crystal & symmetry & method & net magnetic moment μ [μB per atom] \\
\hline
Hg$_2$CdS$_3$ (mercury cadmium sulfide) & No. 9 & r2SCAN+rVV10 & 0.00 \\